Computed values

Formula & Space group & Theory & Energy of mixing from Ca2Ni3O8 and Mg2Ni3O8 in the C2/m structure [meV/atom] \\
\hline
CaMgNi$_{3}$O$_{8}$ & #8 & HSE06 & 21.91 \\